Calculations on ScTiZr6Cu4 (I4mm, #107) with HSE06 yield a density of states within about 0.4 eV of the Fermi level of 0.461 states/eV per atom.
Calculations on LaYCo2 (Amm2) with HSE06 yield a density of states within about 0.4 eV of the Fermi level of 0.564 states/eV per atom, a spin polarisation near the Fermi level of -11.08 %, a highest zone-centre vibration of the computed cell of 317.1 cm⁻¹, a largest spin moment on one atom of 1.752 μB and an energy of mixing from LaCo and YCo in the P63/mmc structure of 19.32 meV/atom.
With r²SCAN+SOC, we obtain for Ta4Nb2Mo3W3 (I4/mmm, #139) a density of states within about 0.4 eV of the Fermi level of 0.732 states/eV per atom.
Calculations on Sn2Si3 (Imm2) with PBEsol yield a density of states within about 0.4 eV of the Fermi level of 0.112 states/eV per atom.
Calculations on Hf2ZrTa3Mn6 (Cmmm, #65) with optB88-vdW yield a density of states within about 0.4 eV of the Fermi level of 0.895 states/eV per atom and a largest spin moment on one atom of 0.007 μB.
With optB88-vdW, we obtain for La3SbBiAs (C2/c, #15) (at a pressure of 0.5 GPa) a density of states within about 0.4 eV of the Fermi level of 0.190 states/eV per atom.
With LAK, we obtain for NbMo2W (P4/mmm) a density of states within about 0.4 eV of the Fermi level of 0.448 states/eV per atom.
Calculations on TaNbWC2 (P2/m, #10) with mBEEF yield a density of states within about 0.4 eV of the Fermi level of 0.447 states/eV per atom.
Calculations on Ca3MgCu2 (P4/mmm, #123) with LDA yield a density of states within about 0.4 eV of the Fermi level of 0.745 states/eV per atom.
Calculations on V4Fe3Co3Al2 (I4/mmm) with r²SCAN (remark: doubtful) yield a density of states within about 0.4 eV of the Fermi level of 0.614 states/eV per atom, a spin polarisation near the Fermi level of 57.40 %, a largest spin moment on one atom of 1.631 μB and an energy of mixing from V2Fe3Al and V2Co3Al in the P4/mmm structure of 18.34 meV/atom.
Calculations on VPt3 (Pm-3m, #221) with SCAN yield a density of states within about 0.4 eV of the Fermi level of 0.800 states/eV per atom, a spin polarisation near the Fermi level of 48.82 % and a largest spin moment on one atom of 1.698 μB. Experimentally, VPt3 (phase not stated) has an ordered moment of 1 μB (for V, 1.7 K, atomically ordered).
With WC, we obtain for Nb10CoRh (C2/m) (+3% biaxial strain in the (100) plane) a density of states within about 0.4 eV of the Fermi level of 0.989 states/eV per atom.
With PBEsol, we obtain for BaRhSiGe2 (Fmm2, #42) a density of states within about 0.4 eV of the Fermi level of 0.420 states/eV per atom, a highest zone-centre vibration of the computed cell of 289.4 cm⁻¹ and an energy of mixing from BaRhGe3 and BaRhSi3 in the I4mm structure of 15.57 meV/atom.
With HSE06, we obtain for HfV3C4 (Pm-3m) a density of states within about 0.4 eV of the Fermi level of 0.388 states/eV per atom, a shear modulus (Hill average) of 220.2 GPa, a Young's modulus (Hill average) of 531.8 GPa, a highest zone-centre vibration of the computed cell of 837.4 cm⁻¹, an energy of mixing from HfC and VC in the Fm-3m structure of 183.2 meV/atom and a Poisson's ratio (Hill average) of 0.208.
Calculations on Mo8SiGe3 (P422) with HSE06 yield a density of states within about 0.4 eV of the Fermi level of 0.618 states/eV per atom, a highest zone-centre vibration of the computed cell of 423.6 cm⁻¹ and an energy of mixing from Mo2Si and Mo2Ge in the I4/mcm structure of 6.869 meV/atom.
With LDA, we obtain for Ga6N2P3As (P3m1, #156) a density of states within about 0.4 eV of the Fermi level of 0.066 states/eV per atom.
With r²SCAN+rVV10, we obtain for MnPtNi4 (P2/m, #10) a density of states within about 0.4 eV of the Fermi level of 0.776 states/eV per atom, a spin polarisation near the Fermi level of -50.84 % and a largest spin moment on one atom of 3.777 μB.
With PBEsol, we obtain for Lu6SeS12 (R-3) (remark: doubtful) a density of states within about 0.4 eV of the Fermi level of 0.174 states/eV per atom.
With TM, we obtain for FeIr3 (P4/mmm, #123) a density of states within about 0.4 eV of the Fermi level of 1.026 states/eV per atom and a largest spin moment on one atom of 2.659 μB.
Calculations on Sc3Ru2Tl (P4/mmm, #123) with vdW-DF yield a density of states within about 0.4 eV of the Fermi level of 0.466 states/eV per atom.
Calculations on Sn4Ge (I4/m) with LDA (remark: doubtful: a reported test of magnetic order or of stability may not show what is said of it) yield a density of states within about 0.4 eV of the Fermi level of 0.568 states/eV per atom.
With r²SCAN+rVV10, we obtain for Cu4SnPbSe6 (Cm, #8) a density of states within about 0.4 eV of the Fermi level of 0.378 states/eV per atom.
With LDA, we obtain for Sn3Ge2Se10 (P-3m1) a density of states within about 0.4 eV of the Fermi level of 0.364 states/eV per atom.
With HSE06, we obtain for Rh2InSn3 (Fmm2, #42) a density of states within about 0.4 eV of the Fermi level of 0.360 states/eV per atom, a highest zone-centre vibration of the computed cell of 231.8 cm⁻¹ and an energy of mixing from RhSn2 and RhIn2 in the I4/mcm structure of -1.148 meV/atom.
Calculations on IrC2 (Immm, #71) (fixed IrB2 cell) with MS-B86bl yield a density of states within about 0.4 eV of the Fermi level of 0.485 states/eV per atom.
With HSE06, we obtain for TaNi2Al3 (P4/mmm) a density of states within about 0.4 eV of the Fermi level of 0.281 states/eV per atom.
Calculations on antiperovskite Sc3InN with HSE06 yield a density of states within about 0.4 eV of the Fermi level of 0.393 states/eV per atom.
Calculations on La5Ta2O12 (C2/m, #12) with r²SCAN+D3(BJ)-ATM (remark: doubtful: a missing or small moment may come from starting with too little spin, or none) yield a density of states within about 0.4 eV of the Fermi level of 0.091 states/eV per atom.
With r²SCAN, we obtain for Sn2PbC (I-42d, #122) a density of states within about 0.4 eV of the Fermi level of 0.158 states/eV per atom and a highest zone-centre vibration of the computed cell of 489.4 cm⁻¹.
With r²SCAN, we obtain for Hf8CuRuRh2 (I4/mmm) a density of states within about 0.4 eV of the Fermi level of 0.704 states/eV per atom.
Calculations on YMgB4 (P6/mmm, #191) (m/n superlattice, m = 1, n = 1) with r²SCAN+SOC yield a density of states within about 0.4 eV of the Fermi level of 0.261 states/eV per atom, a Drude plasma energy (mean over directions) of 4.078 eV, a Drude plasma energy (in the basal plane) of 4.461 eV, a Drude plasma energy (along c) of 3.179 eV, a resistivity times mean free path, ρλ (mean over directions) of 17.45 10⁻¹⁶ Ω m² and a resistivity times mean free path, ρλ (in the basal plane) of 14.85 10⁻¹⁶ Ω m².
Calculations on SrTaP2O8 (C2/m, #12) with HSE06 yield a density of states within about 0.4 eV of the Fermi level of 0.169 states/eV per atom.